First-principles data

Formula; Symmetry; System; lab value; Theory; Remark; Result
monoclinic MgTeO4; P2/c; -; -; r2SCAN; -; K_0 141 GPa
triclinic CaMg8Hg3Se12; P1; (111) slab; -; r2SCAN; -; surface energy per unit area 0.55 J/m²
tetragonal CaTi2Bi2O; P4/mmm; -; -; r2SCAN; -; calculated band gap 0.00 eV
Pb3V2O8; R-3m; -; Pb3V2O8 (P21/c): formation enthalpy = -567.7 kcal/mol (powder, 298.15 K, from the elements, solution calorimetry); r2SCAN; -; ΔE_f -2.06 eV atom⁻¹
tetragonal Y2AsSe; P4/mmm; -; -; r2SCAN; -; V/N 24.2 A^3/atom
hexagonal ZnHf4N3; P63/mmc; neutral missing nitrogen atom (v_N); -; r2SCAN; -; M_tot(with vacancy) − M_tot(pristine) 0.00 Bohr magnetons
hexagonal MgRuB; P6222; -; -; r²SCAN+rVV10; -; "theoretical density 5.59 g/cm3; decomposition energy ΔE_d (compound minus competing phases) 218 meV atom⁻¹; E_coh 5.01 eV atom⁻¹; D(E_F) 0.50 per eV per atom"
Co25Ni4; I-43m; dilute Te solute; -; r2SCAN; -; "ΔH_sol(Te) 1.35 eV; solution enthalpy ΔH_sol of Te at the solid solubility limit 1.68 eV; ΔV per Te atom 9.0 Å³"
orthorhombic Ce3Rh4Si4; Immm; (107) slab; -; r2SCAN; -; work function 3.67 eV
La2Pd3Ag4; Cmcm; no spin; -; r2SCAN; -; "theoretical density 9.50 g/cm3; E_coh 4.01 eV atom⁻¹; D(E_F) 0.519 per eV per atom"
rhombohedral CuAlP2S6; R3; scheme: MBD-FI, parts: layers; -; HSE06+MBD-FI (on r²SCAN+D4's structures, with its gain from restacking); -; E_exf (HSE06+MBD-FI) 13.7 meV Å⁻²
chalcopyrite CdSiAs2; I-42d; -; -; derived from a search for surface states (r²SCAN+rVV10); may differ on a face or cut of like energy; semi-local surface gap normalised to the bulk value, E_g,surf/E_g,bulk 73 %